r2SCAN+rVV10//rev-vdW-DF2 predicts that SiCl$_2$ on Rh(100) (remark: the same calculation in rev-vdW-DF2 missed its lab check on binding energies; some starts fell apart, so it may be short-lived) has a harmonic free energy of adsorption at 10 Pa (200 °C) of -2.90 eV, a harmonic free energy of adsorption at 10 Pa (300 °C) of -2.64 eV and a harmonic free energy of adsorption at 10 Pa (400 °C) of -2.39 eV. RPBE//rev-vdW-DF2 gives AlH$_2$(CH$_3$) adsorbate on Ni$_2$Al$_3$(10-11), Al-terminated (remark: the same calculation in rev-vdW-DF2 missed its lab check on binding energies) a harmonic free energy of adsorption at 10 Pa (200 °C) of -0.64 eV, a harmonic free energy of adsorption at 10 Pa (300 °C) of -0.38 eV and a harmonic free energy of adsorption at 10 Pa (400 °C) of -0.13 eV. r2SCAN+rVV10//rev-vdW-DF2 gives Al(C2H5)2(CH3O) adsorbed on Al-terminated D023-ZrAl3(110) (remark: the same calculation in rev-vdW-DF2 missed its lab check on binding energies; some starts fell apart, so it may be short-lived) a harmonic free energy of adsorption at 10 Pa (200 °C) of -0.80 eV, a harmonic free energy of adsorption at 10 Pa (300 °C) of -0.50 eV and a harmonic free energy of adsorption at 10 Pa (400 °C) of -0.21 eV. optB88-vdW//rev-vdW-DF2 predicts that CH3C(CH3)NH adsorbed on Al-terminated NiAl(100) (remark: the same calculation in rev-vdW-DF2 missed its lab check on binding energies) has a harmonic free energy of adsorption at 10 Pa (200 °C) of -1.15 eV, a harmonic free energy of adsorption at 10 Pa (300 °C) of -0.86 eV and a harmonic free energy of adsorption at 10 Pa (400 °C) of -0.57 eV.